Compound, Symmetry, Functional, V/N [Å³/atom]
Zn2GaPS2, Imm2, r2SCAN+rVV10, 19.7
KNbWO6, Pnma, DFT (r2SCAN), 15.6
LiCuBe, Imma, DFT (r2SCAN), 11.5
WO2Cl2, Cc, HSE06+D3, 20.2